## MgPd₂Ga (No. 225)
MS2 results
formation energy per atom: -0.72 eV per atom

## Sr₂Cu (No. 140)
hybrid DFT (HSE06) results
remark: doubtful: it includes the strain energy of another functional's geometry
formation energy per atom: 0.03 eV per atom

## LiMg₃Ge₈ (No. 166)
vdW-DF2 results
formation energy per atom: -0.09 eV per atom

## V₅FeRu₂ (No. 65)
hybrid DFT (HSE06) results
formation energy per atom: -0.22 eV per atom

## Ga₃Al₂N₂As₃ (No. 160)
DFT-PBEsol results
formation energy per atom: -0.18 eV per atom

## Ag₃Cu (No. 25)
DFT-PBEsol results
formation energy per atom: 0.09 eV per atom

## Ga5N4 (R-3m)
DFT (LDA) results
remark: doubtful: it includes the strain energy of another functional's geometry
formation energy per atom: -0.25 eV per atom

## Rb₂ZrCl₄Br₂ (No. 139)
AM05 results
remark: doubtful: it includes the strain energy of another functional's geometry
formation energy per atom: -1.83 eV per atom